We ran BEEF-vdW on BiInO2S (P4mm) and found that its enthalpy of formation is -1.18 eV per atom.
We ran SevenNet-0 (machine-learned potential) on Si2CGe (Fmm2) and found that its enthalpy of formation is 0.37 eV per atom.